Simulation summary

CaMgFeTe3 (space group P21/m); DFT (r2SCAN); D_calc 4.49 g/cm3; energy relative to competing phases 58 meV/atom; cohesive energy (E_coh) 3.53 eV/atom; density of states at the Fermi level 0.11 per eV per atom
Gd5Ru2O12 (space group C2/m); DFT (r2SCAN); D_calc 7.59 g/cm3; energy relative to competing phases -27 meV/atom; cohesive energy (E_coh) 6.44 eV/atom
ScC3Bi4 (space group P3m1); r2SCAN+rVV10; D_calc 7.87 g/cm3; energy relative to competing phases 150 meV/atom; cohesive energy (E_coh) 4.76 eV/atom; density of states at the Fermi level 0.36 per eV per atom
LiNiPd2 (space group P4/mmm); DFT-PBEsol; D_calc 9.23 g/cm3; energy relative to competing phases 57 meV/atom; density of states at the Fermi level 1.11 per eV per atom
ZrNbO4 (space group I41md); DFT (r2SCAN); D_calc 5.54 g/cm3; cohesive energy (E_coh) 7.09 eV/atom; density of states at the Fermi level 0.351 per eV per atom
Li3Ni5OF11 (space group P1); r2SCAN+U; D_calc 4.35 g/cm3; energy relative to competing phases 60 meV/atom
MoNi2ZnP3 (space group P21/m); r2SCAN+rVV10; D_calc 6.44 g/cm3; energy relative to competing phases 35 meV/atom; cohesive energy (E_coh) 4.51 eV/atom; density of states at the Fermi level 0.21 per eV per atom
Sc2ZrAl (space group P4/mmm); DFT (r2SCAN); D_calc 4.05 g/cm3; energy relative to competing phases 47 meV/atom; cohesive energy (E_coh) 4.59 eV/atom; density of states at the Fermi level 0.93 per eV per atom